Crystal, Space group, System, Method, Remark, Result
Be3Nb, R-3m, "neutral Be vacancy (site 3 of 3), 48-atom cell, Nb-rich", DFT-r2SCAN, -, ΔEf 2.45 eV
triclinic In2SiO5, "P-1, #2", "Pb_In (site 4 of 4), 1 of 8 replaced", DFT-r2SCAN, -, net spin magnetic moment per cell 0.926 μ_B; maximum local spin moment 0.184 μ_B
monoclinic Cu2HgSnS2Te2, "C2, #5", "Zn_Cu, 1 of 8 replaced", DFT-HSE06, -, DOS within ~0.4 eV of EF 0.177 states/eV per atom
rhombohedral Pd2NiGe4, "R-3m, #166", "(11-20) face, 7.7 Å slab", HSE12s, doubtful: it includes the strain energy of another functional's geometry, surface energy 0.97 J/m2
cubic MnCoPtAl, "F-43m, #216", "v_Al^{0}, 32 atoms per supercell", DFT-r2SCAN, -, mean outward relaxation of the nearest neighbours around the defect -0.022 Å; largest atomic shift in the host crystal 0.034 Å
rhombohedral CuInGe2O6, "R3, #146", "Sb_Ge (site 1 of 2), 1 of 8 replaced", DFT-PBEsol, doubtful: the cell isn't fully relaxed, DOS within ~0.4 eV of EF 0.330 states/eV per atom
monoclinic YSc4InN6, "Pm, #6", "Zr_Sc (site 2 of 4), 1 of 16 replaced", DFT-HSE06, -, calculated widest DOS gap near the Fermi level EF 1.510 eV; calculated ε(lowest unoccupied) − ε(highest occupied) 0.000 eV
triclinic IrTe2, -, "(001) face, 8.5 Å slab", HISS, doubtful: it includes the strain energy of another functional's geometry, surface energy 0.78 J/m2